SnCdS2 in P4/mmm by rev-vdW-DF2 → cell volume per atom 22.4 Å^3/atom